Q: What does DFT (r2SCAN) give for the (111) surface of Ni4PtB3 [I4/mcm] (no spin) (remark: perhaps lowered by a distortion)?
A: The surface energy is 1.67 J/m².

Q: What does DFT (r2SCAN) give for B2Be2O5 [Fdd2]?
A: The shear modulus is 82 GPa and the Young's modulus is 205 GPa.

Task: estimate the HSE06+D3 result for Rb2LiAlAs2 [Cmce].
Answer: volume 24.4 Å³ per atom

Task: estimate the DFT (r2SCAN) result for Mg14Ge17N32 [P1].
Answer: volume 11.9 Å³ per atom

Q: What does DFT (r2SCAN) give for Ni7Si [P4/mmm]?
A: The bulk modulus is 227 GPa.

Task: estimate the DFT (r2SCAN) result for a Ge6Lu2Ni(001) slab [C2/m] (NSP calculation).
Answer: work function 4.98 eV

Q: What does DFT (r2SCAN) give for zircon-type BO4Ta?
A: The magnetic moment is 0.00 μB per atom.

Q: What does r²SCAN+rVV10 give for Li2O9Si4 [Pbcn]?
A: The calculated band gap is 6.02 eV.

Q: What does DFT (r2SCAN) give for Au3CaCuLu3Si4 [P6_3/mmc]?
A: The formation energy is -0.75 eV per atom.

Task: estimate the DFT (r2SCAN) result for the (120) surface of Nd4SnBiON [Pmn21] (remark: on (120), with the saddle 0.38 eV below the gas).
Answer: barrier to splitting gaseous NH3 in r2SCAN 0.00 eV

Q: What does r²SCAN+U+rVV10 give for a F15Ge2Ti2(10-11) slab [P3] (remark: perhaps lowered by a distortion)?
A: The surface energy is 0.20 J/m².

Q: What does DFT (r2SCAN) give for a Si4TcV(131) slab [Cmmm]?
A: The work function is 4.54 eV.